## Ga6NP4As in R3
r2SCAN results
harmonic average of the effective mass of holes over crystal directions: 0.381 m_0

## Sc3VRu4 in P4/mmm, no. 123
GAM results
remark: doubtful: it includes the strain energy of another functional's geometry
formation energy per atom: -0.37 eV/atom

## FeCo4Ni4 in I4/mmm, no. 139, (001) slab, 3.5 Å film
r²SCAN+rVV10 results
net spin moment: 1.62 Bohr magnetons per atom

## Ti3Ni3Ge2Si in P-62m, (10-10) surface, 21.3 Å film
PBEsol results
work function Φ: 3.81 eV

## ordered Ba0.5Ca0.5Au in P4/mmm, no. 123, Zr dopant on a Ca site (Zr(Ca)), 1 in 8
PET-MAD-S 1.6 (machine-learned potential) results
energy of substitution: 0.81 eV

## AgCu4Al3 in Pmma, no. 51, neutral Al-on-Ag antisite (Al(Ag)), 32-atom cell
r2SCAN results
average outward movement of the atoms coordinating the defect site: -0.047 Å
maximum host-atom displacement: 0.123 Å

## ZrNbGa in P4/nmm, no. 129, neutral vacancy on the Nb sublattice (V(Nb)), 24-atom cell
vdW-DF3-opt2 results
near-Fermi-level density of states (DOS, window half-width ≈ 0.4 eV): 0.862 states/eV per atom

## Ga3NP2 in I-4m2, neutral Ga interstitial, 30-atom cell
r2SCAN results
remark: doubtful: two programs disagree under PBEsol
total spin magnetic moment of the cell: 1 μ_B

## Ca6Sc2Cu3Au5 in I4mm, no. 107
PBEsol results
near-Fermi-level density of states (DOS, window half-width ≈ 0.4 eV): 0.654 states/eV per atom
E_mix (ref. Ca3ScAu4 and Ca3ScCu4, both P4/mmm): -2.112 meV atom⁻¹

## Ti3Ru in P4/mmm, no. 123
r2SCAN results
formation energy per atom: -0.40 eV/atom

## HfZrIn2N4 in Imma
BEEF-vdW results
remark: doubtful: it includes the strain energy of another functional's geometry
E_mix (ref. HfInN2 and ZrInN2, both P4/nmm): -1.781 meV atom⁻¹

## CaPtH4 in Immm, (100) surface, 11.6 Å film
HSE06 results
calculated E_g: 2.28 eV